Task: estimate the r²SCAN result for Zn4Al in R-3m.
Answer: lattice constant a 2.784 Å, lattice constant c 32.86 Å, density 6.516 g/cm³, mean distance to the nearest neighbour 2.707 Å and shortest distance between two atoms 2.697 Å

Q: What does PET-MAD-S 1.6 (machine-learned potential) give for La4AsTe3 in I4/mmm?
A: The formation energy is -1.86 eV per atom.

Q: What does GW (G₀W₀@r2SCAN) give for a neutral As-on-Sb antisite (site 2 of 5) in Ga5Al2As2Sb5 in P1 (28-atom simulation cell)?
A: The computed widest gap near the Fermi level is 0.927 eV and the computed gap between filled and empty levels is 0.927 eV.

Q: What does HSE give for BaIrRhB2 (100) in I-4m2 (film thickness 3.9 Å) (remark: doubtful)?
A: The density of states within about 0.2 eV of the Fermi level is 0.467 states/eV per atom.

Q: What does HISS give for a neutral Pt vacancy in YPtPdIn in P-3m1 (32-atom simulation cell)?
A: The density of states within about 0.4 eV of the Fermi level is 0.451 states/eV per atom.

Q: What does HSE06@PBE give for an isolated sheet of BiSbTe3 in P2_1/m (thickness 1 layer)?
A: The computed smallest direct gap is 1.413 eV.

Task: estimate the r²SCAN result for AuInTe2 (001) in I-42m (film thickness 13.8 Å).
Answer: surface energy 0.09 J/m²

Q: What does v2-sregTM give for Ba2CaCdTi2Se8 in Pm?
A: The mean electron effective mass is 1.79 electron masses.

Q: What does GGA-PBEsol give for RuPt2Ni2Al5 in P4mm?
A: The formation energy is -0.80 eV per atom.

Task: estimate the PBEsol+DMFT result for CoPt2Cu (11-20) in R3m (film thickness 6.7 Å).
Answer: largest lasting moment of a d shell in the paramagnet 1.720 μB, largest instantaneous moment of a d shell 1.921 μB and mass enhancement of the quasiparticles 4.008

Q: What does r2SCAN+D4 give for Na3Mg2BiO6 in C2/m?
A: The computed widest gap near the Fermi level is 2.994 eV and the computed gap between filled and empty levels is 2.616 eV.

Q: What does rev-vdW-DF2 give for BaCuBSe3 in C2/m?
A: The mean electron effective mass is 0.34 electron masses.